When catamarcaite Cu₆GeWS₈ is calculated with r2SCAN, the u_rms of Cu along c at 298 K is 0.112 angstrom, the root-mean-square displacement of copper perpendicular to the c axis at 298 K is 0.116 angstrom, the u_rms of Ge along c at 298 K is 0.081 angstrom, the root-mean-square displacement of germanium perpendicular to the c axis at 298 K is 0.086 angstrom, the u_rms of W along c at 298 K is 0.078 angstrom and the root-mean-square displacement of tungsten perpendicular to the c axis at 298 K is 0.082 angstrom.
When magnesium orthotellurate (R-3) is calculated with r2SCAN, the u_rms of Mg along c at 298 K is 0.073 angstrom, the root-mean-square displacement of magnesium perpendicular to the c axis at 298 K is 0.072 angstrom, the u_rms of Te along c at 298 K is 0.052 angstrom, the root-mean-square displacement of tellurium perpendicular to the c axis at 298 K is 0.052 angstrom, the u_rms of O along c at 298 K is 0.074 angstrom and the root-mean-square displacement of oxygen perpendicular to the c axis at 298 K is 0.074 angstrom.
When PbCuP₂O₇ (P2₁/c) is calculated with r2SCAN, the square root of the a-axis mean-square displacement of Pb at 298 K is 0.096 angstrom, the r.m.s. amplitude of vibration of lead parallel to the b axis at 298 K is 0.101 angstrom, the u_rms of Pb along c at 298 K is 0.110 angstrom, the square root of the a-axis mean-square displacement of Cu at 298 K is 0.097 angstrom, the r.m.s. amplitude of vibration of copper parallel to the b axis at 298 K is 0.075 angstrom and the u_rms of Cu along c at 298 K is 0.078 angstrom.
When CuAlSnSe₄ (I-4) is calculated with r2SCAN+rVV10, the u_rms of Cu along c at 298 K is 0.130 angstrom, the root-mean-square displacement of copper perpendicular to the c axis at 298 K is 0.134 angstrom, the u_rms of Al along c at 298 K is 0.102 angstrom, the root-mean-square displacement of aluminum perpendicular to the c axis at 298 K is 0.104 angstrom, the u_rms of Sn along c at 298 K is 0.094 angstrom and the root-mean-square displacement of tin perpendicular to the c axis at 298 K is 0.107 angstrom.
When Zr9Ni2P4 (P4/mbm) is calculated with r2SCAN, the u_rms of Zr along c at 298 K is 0.069 angstrom, the root-mean-square displacement of zirconium perpendicular to the c axis at 298 K is 0.066 angstrom, the u_rms of Ni along c at 298 K is 0.091 angstrom, the root-mean-square displacement of nickel perpendicular to the c axis at 298 K is 0.071 angstrom, the u_rms of P along c at 298 K is 0.067 angstrom and the root-mean-square displacement of phosphorus perpendicular to the c axis at 298 K is 0.067 angstrom.
When Ba₃Te₂O₉ (R-3c) is calculated with r2SCAN, the u_rms of Ba along c at 298 K is 0.141 angstrom, the root-mean-square displacement of barium perpendicular to the c axis at 298 K is 0.097 angstrom, the u_rms of Te along c at 298 K is 0.128 angstrom, the root-mean-square displacement of tellurium perpendicular to the c axis at 298 K is 0.074 angstrom, the u_rms of O along c at 298 K is 0.139 angstrom and the root-mean-square displacement of oxygen perpendicular to the c axis at 298 K is 0.101 angstrom.
When LiHoO2 (P21/c) is calculated with r2SCAN, the square root of the a-axis mean-square displacement of O at 298 K is 0.081 angstrom, the r.m.s. amplitude of vibration of oxygen parallel to the b axis at 298 K is 0.078 angstrom and the u_rms of O along c at 298 K is 0.087 angstrom.
We ran r2SCAN on Sr₂BN₂F (Pnma) and found that its square root of the a-axis mean-square displacement of Sr at 298 K is 0.092 angstrom, its r.m.s. amplitude of vibration of strontium parallel to the b axis at 298 K is 0.093 angstrom, its u_rms of Sr along c at 298 K is 0.101 angstrom, its square root of the a-axis mean-square displacement of B at 298 K is 0.093 angstrom, its r.m.s. amplitude of vibration of boron parallel to the b axis at 298 K is 0.091 angstrom and its u_rms of B along c at 298 K is 0.093 angstrom.
We ran r2SCAN on Li₂Ta₄O₁₁ (R-3c) and found that its u_rms of Li along c at 298 K is 0.111 angstrom, its root-mean-square displacement of lithium perpendicular to the c axis at 298 K is 0.180 angstrom, its u_rms of Ta along c at 298 K is 0.062 angstrom, its root-mean-square displacement of tantalum perpendicular to the c axis at 298 K is 0.064 angstrom, its u_rms of O along c at 298 K is 0.081 angstrom and its root-mean-square displacement of oxygen perpendicular to the c axis at 298 K is 0.082 angstrom.
When LaZnPO (P4/nmm) is calculated with r2SCAN, the u_rms of La along c at 298 K is 0.080 angstrom, the root-mean-square displacement of lanthanum perpendicular to the c axis at 298 K is 0.072 angstrom, the u_rms of Zn along c at 298 K is 0.107 angstrom, the root-mean-square displacement of zinc perpendicular to the c axis at 298 K is 0.096 angstrom, the u_rms of P along c at 298 K is 0.089 angstrom and the root-mean-square displacement of phosphorus perpendicular to the c axis at 298 K is 0.088 angstrom.
When K₂NaAlAs₂ (Ibam) is calculated with r2SCAN+rVV10, the square root of the a-axis mean-square displacement of Al at 298 K is 0.103 angstrom, the r.m.s. amplitude of vibration of aluminum parallel to the b axis at 298 K is 0.107 angstrom, the u_rms of Al along c at 298 K is 0.098 angstrom, the square root of the a-axis mean-square displacement of As at 298 K is 0.108 angstrom, the r.m.s. amplitude of vibration of arsenic parallel to the b axis at 298 K is 0.114 angstrom and the u_rms of As along c at 298 K is 0.099 angstrom.
When defect pyrochlore CsFe₂F₆ (Pnma) is calculated with r2SCAN+U, the square root of the a-axis mean-square displacement of Cs at 298 K is 0.151 angstrom, the r.m.s. amplitude of vibration of cesium parallel to the b axis at 298 K is 0.170 angstrom, the u_rms of Cs along c at 298 K is 0.152 angstrom, the square root of the a-axis mean-square displacement of Fe at 298 K is 0.096 angstrom, the r.m.s. amplitude of vibration of iron parallel to the b axis at 298 K is 0.087 angstrom and the u_rms of Fe along c at 298 K is 0.092 angstrom.
When LiAg3Ru2O6 (C2/m) is calculated with r2SCAN, the square root of the a-axis mean-square displacement of Ru at 298 K is 0.069 angstrom, the r.m.s. amplitude of vibration of ruthenium parallel to the b axis at 298 K is 0.069 angstrom, the u_rms of Ru along c at 298 K is 0.064 angstrom, the square root of the a-axis mean-square displacement of O at 298 K is 0.084 angstrom, the r.m.s. amplitude of vibration of oxygen parallel to the b axis at 298 K is 0.084 angstrom and the u_rms of O along c at 298 K is 0.078 angstrom.
When Zr5Sn3Se (P63/mcm) is calculated with r2SCAN, the u_rms of Zr along c at 298 K is 0.076 angstrom, the root-mean-square displacement of zirconium perpendicular to the c axis at 298 K is 0.069 angstrom, the u_rms of Sn along c at 298 K is 0.082 angstrom, the root-mean-square displacement of tin perpendicular to the c axis at 298 K is 0.067 angstrom, the u_rms of Se along c at 298 K is 0.061 angstrom and the root-mean-square displacement of selenium perpendicular to the c axis at 298 K is 0.081 angstrom.
We ran r2SCAN on PbHo₂S₄ (Pnma) and found that its square root of the a-axis mean-square displacement of S at 298 K is 0.099 angstrom, its r.m.s. amplitude of vibration of sulfur parallel to the b axis at 298 K is 0.092 angstrom and its u_rms of S along c at 298 K is 0.097 angstrom.
We ran r2SCAN on BaSrSn (Pnma) and found that its square root of the a-axis mean-square displacement of Ba at 298 K is 0.133 angstrom, its r.m.s. amplitude of vibration of barium parallel to the b axis at 298 K is 0.146 angstrom, its u_rms of Ba along c at 298 K is 0.137 angstrom, its square root of the a-axis mean-square displacement of Sr at 298 K is 0.136 angstrom, its r.m.s. amplitude of vibration of strontium parallel to the b axis at 298 K is 0.118 angstrom and its u_rms of Sr along c at 298 K is 0.121 angstrom.